Simulation summary

According to r2SCAN meta-GGA, the complex formed by Ge substituting for Al and B substituting for Al in wurtzite aluminum nitride (P63mc) (in the q = +1 charge state) (remark: such values missed their lab check, which had only other elements) has an initial-state Al 2p binding-energy shift from the perfect crystal (mean over 2 atoms 2.6 Å from the defect's centre) of 0.63 eV, an initial-state Al 2p binding-energy shift from the perfect crystal (one atom 3.8 Å from the defect's centre) of 0.44 eV, an initial-state Al 2p binding-energy shift from the perfect crystal (mean over 2 atoms 4.0 Å from the defect's centre) of 0.44 eV and an initial-state Al 2p binding-energy shift from the perfect crystal (mean over 2 atoms 4.3 Å from the defect's centre) of 0.40 eV.